Computed values

## gaseous Ru(allyl)2(cod)⁻, doublet, rearranged, anion of: bis(allyl)(1,5-cyclooctadiene)ruthenium
ωB97X-D3(BJ) results
remark: the ion is at best metastable
Hirshfeld charge of the ruthenium atom: 0.42 e
spin population (Hirshfeld) of the ruthenium atom: 0.65

## gaseous Ru(acac)3⁺, triplet, cation of: tris(acetylacetonato)ruthenium
ωB97X-D3(BJ) results
Hirshfeld charge of the ruthenium atom: 0.76 e
least positive Hirshfeld charge on one acetylacetonato ligand: 0.07 e
most positive Hirshfeld charge on one acetylacetonato ligand: 0.08 e
spin population (Hirshfeld) of the ruthenium atom: 1.44
lowest Hirshfeld spin population on one acetylacetonato ligand: 0.17
highest Hirshfeld spin population on one acetylacetonato ligand: 0.21

## gaseous RuF⁺, quintet, cation of: ruthenium monofluoride
ωB97X-D3(BJ) results
Hirshfeld charge of the ruthenium atom: 1.17 e
Hirshfeld charge of the fluorine atom: -0.17 e
spin population (Hirshfeld) of the ruthenium atom: 3.62
spin population (Hirshfeld) of the fluorine atom: 0.39

## gaseous RuCl2(CO), name: carbonyldichlororuthenium
ωB97X-D3(BJ) results
Hirshfeld charge of the ruthenium atom: 0.53 e
Hirshfeld partial charge on each chlorine atom: -0.27 e
sum of Hirshfeld atomic charges over the CO ligand: 0.01 e
spin population (Hirshfeld) of the ruthenium atom: 1.78
integrated spin density on each Cl atom (Hirshfeld partitioning): 0.12
spin population (Hirshfeld) of coordinated CO: -0.02

## gaseous Ru(allyl)Br(CO)⁺, doublet, cation of: (allyl)bromo(carbonyl)ruthenium
ωB97X-D3(BJ) results
Hirshfeld charge of the ruthenium atom: 0.58 e
q_Hirshfeld(allyl): 0.33 e
Hirshfeld charge of the bromine atom: -0.04 e
sum of Hirshfeld atomic charges over the CO ligand: 0.12 e
spin population (Hirshfeld) of the ruthenium atom: 0.82
Hirshfeld spin population on the allyl ligand: 0.02

## gaseous RuBr4, name: ruthenium tetrabromide
ωB97X-D3(BJ) results
Hirshfeld charge of the ruthenium atom: 0.38 e
Hirshfeld partial charge on each bromine atom: -0.10 e

## gaseous Ru(EtCp)(CO)2⁺, singlet, rearranged, cation of: dicarbonyl(ethylcyclopentadienyl)ruthenium
ωB97X-D3(BJ) results
Hirshfeld charge of the ruthenium atom: 0.39 e

## gaseous RuH2(CO)3⁻, doublet, anion of: tricarbonyldihydridoruthenium
ωB97X-D3(BJ) results
Hirshfeld charge of the ruthenium atom: 0.01 e
minimum Hirshfeld charge on a single H atom: -0.15 e
maximum H partial atomic charge (Hirshfeld): -0.12 e
Hirshfeld charge q(CO) of each carbonyl ligand: -0.25 e
spin population (Hirshfeld) of the ruthenium atom: 0.40
least positive Hirshfeld spin population of any hydrogen atom: 0.01

## gaseous Ru(acac)(CO)2⁺, singlet, cation of: (acetylacetonato)dicarbonylruthenium
ωB97X-D3(BJ) results
Hirshfeld charge of the ruthenium atom: 0.62 e
Hirshfeld charge on the 2,4-pentanedionato ligand: 0.13 e
Hirshfeld charge q(CO) of each carbonyl ligand: 0.12 e

## gaseous Ru(C2H4)(CO)⁺, doublet, cation of: carbonyl(ethylene)ruthenium
ωB97X-D3(BJ) results
Hirshfeld charge of the ruthenium atom: 0.71 e
sum of Hirshfeld atomic charges over the ethylene ligand: 0.19 e
sum of Hirshfeld atomic charges over the CO ligand: 0.10 e
spin population (Hirshfeld) of the ruthenium atom: 1.00
Hirshfeld spin population on the ethylene ligand: 0.02
spin population (Hirshfeld) of coordinated CO: -0.01

## gaseous RuOBr4⁺, doublet, rearranged, cation of: tetrabromooxoruthenium
ωB97X-D3(BJ) results
Hirshfeld charge of the ruthenium atom: 0.61 e
Hirshfeld charge of the oxygen atom: -0.13 e
minimum Hirshfeld charge on a single Br atom: -0.01 e
maximum Br partial atomic charge (Hirshfeld): 0.29 e
spin population (Hirshfeld) of the ruthenium atom: 0.57
spin population (Hirshfeld) of the oxygen atom: 0.17

## gaseous RuI2(CO)2, name: dicarbonyldiiodoruthenium
ωB97X-D3(BJ) results
Hirshfeld charge of the ruthenium atom: 0.35 e
Hirshfeld partial charge on each iodine atom: -0.20 e
Hirshfeld charge q(CO) of each carbonyl ligand: 0.02 e

## gaseous RuH2F, name: fluorodihydridoruthenium
ωB97X-D3(BJ) results
remark: a species has a lower, rearranged form
Hirshfeld charge of the ruthenium atom: 0.45 e
Hirshfeld partial charge on each hydrogen atom: -0.09 e
Hirshfeld charge of the fluorine atom: -0.28 e
spin population (Hirshfeld) of the ruthenium atom: 0.95
integrated spin density on each H atom (Hirshfeld partitioning): -0.01
spin population (Hirshfeld) of the fluorine atom: 0.06

## gaseous RuCpMe(CO), name: carbonyl(cyclopentadienyl)(methyl)ruthenium
ωB97X-D3(BJ) results
Hirshfeld charge of the ruthenium atom: 0.33 e
total Hirshfeld charge of the cyclopentadienyl group: -0.03 e
net Hirshfeld charge on the Me ligand: -0.20 e
sum of Hirshfeld atomic charges over the CO ligand: -0.10 e

## gaseous Ru(CO)(CNMe)⁻, doublet, anion of: carbonyl(methyl isocyanide)ruthenium
ωB97X-D3(BJ) results
Hirshfeld charge of the ruthenium atom: -0.15 e
sum of Hirshfeld atomic charges over the CO ligand: -0.42 e
Hirshfeld charge on the methyl isocyanide ligand: -0.43 e
spin population (Hirshfeld) of the ruthenium atom: 0.62
spin population (Hirshfeld) of coordinated CO: 0.17
Hirshfeld spin population on the methyl isocyanide ligand: 0.21

## gaseous RuCl2(NH2)⁺, triplet, cation of: amidodichlororuthenium
ωB97X-D3(BJ) results
Hirshfeld charge of the ruthenium atom: 0.77 e
Hirshfeld partial charge on each chlorine atom: 0.01 e
q_Hirshfeld(NH2 ligand): 0.21 e
spin population (Hirshfeld) of the ruthenium atom: 1.69
integrated spin density on each Cl atom (Hirshfeld partitioning): 0.20
Hirshfeld spin population of the amido group: -0.10

## gaseous Ru(EtCp)(dmpd)⁺, doublet, cation of: (2,4-dimethylpentadienyl)(ethylcyclopentadienyl)ruthenium (DER)
ωB97X-D3(BJ) results
Hirshfeld charge of the ruthenium atom: 0.47 e
Hirshfeld fragment charge q(EtCp): 0.26 e
Hirshfeld charge on the 2,4-dimethylpentadienyl ligand: 0.27 e
spin population (Hirshfeld) of the ruthenium atom: 0.70
Hirshfeld spin population on the ethylcyclopentadienyl ligand: 0.11
Hirshfeld spin population on the 2,4-dimethylpentadienyl ligand: 0.19

## gaseous RuH2F⁺, quintet, rearranged, cation of: fluorodihydridoruthenium
ωB97X-D3(BJ) results
Hirshfeld charge of the ruthenium atom: 0.98 e
Hirshfeld partial charge on each hydrogen atom: 0.10 e
Hirshfeld charge of the fluorine atom: -0.17 e
spin population (Hirshfeld) of the ruthenium atom: 3.58
integrated spin density on each H atom (Hirshfeld partitioning): 0.03
spin population (Hirshfeld) of the fluorine atom: 0.36

## gaseous RuH(PF3)4⁺, singlet, cation of: hydridotetrakis(trifluorophosphine)ruthenium
ωB97X-D3(BJ) results
Hirshfeld charge of the ruthenium atom: 0.11 e
Hirshfeld charge of the hydrogen atom: -0.02 e
least positive Hirshfeld charge on one trifluorophosphine ligand: 0.22 e
most positive Hirshfeld charge on one trifluorophosphine ligand: 0.23 e

## gaseous Ru(NH3)⁺, quartet, cation of: ammineruthenium
ωB97X-D3(BJ) results
Hirshfeld charge of the ruthenium atom: 0.66 e
stockholder (Hirshfeld) charge on the ammine group: 0.34 e
spin population (Hirshfeld) of the ruthenium atom: 2.95
Hirshfeld spin population on the NH3 ligand: 0.05

## gaseous RuH2Cl⁻, triplet, anion of: chlorodihydridoruthenium
ωB97X-D3(BJ) results
Hirshfeld charge of the ruthenium atom: -0.12 e
Hirshfeld partial charge on each hydrogen atom: -0.18 e
Hirshfeld charge of the chlorine atom: -0.51 e
spin population (Hirshfeld) of the ruthenium atom: 1.94
integrated spin density on each H atom (Hirshfeld partitioning): 0.00
spin population (Hirshfeld) of the chlorine atom: 0.06

## gaseous Ru(allyl)2(CO)2⁺, doublet, cation of: bis(allyl)dicarbonylruthenium
ωB97X-D3(BJ) results
Hirshfeld charge of the ruthenium atom: 0.42 e
least positive Hirshfeld charge on one allyl ligand: 0.20 e
most positive Hirshfeld charge on one allyl ligand: 0.22 e
minimum Hirshfeld charge on a single CO ligand: 0.08 e
most positive stockholder (Hirshfeld) charge on a single carbon monoxide ligand: 0.09 e
spin population (Hirshfeld) of the ruthenium atom: 0.60

## gaseous RuCpH, name: (cyclopentadienyl)hydridoruthenium
ωB97X-D3(BJ) results
Hirshfeld charge of the ruthenium atom: 0.34 e
total Hirshfeld charge of the cyclopentadienyl group: -0.14 e
net Hirshfeld charge on the single-atom hydrogen ligand of the central ruthenium: -0.20 e

## gaseous Ru(C2Me2)(CO)4, name: (2-butyne)tetracarbonylruthenium
ωB97X-D3(BJ) results
Hirshfeld charge of the ruthenium atom: 0.23 e
Hirshfeld charge on the 2-butyne ligand: -0.11 e
minimum Hirshfeld charge on a single CO ligand: -0.07 e
most positive stockholder (Hirshfeld) charge on a single carbon monoxide ligand: 0.01 e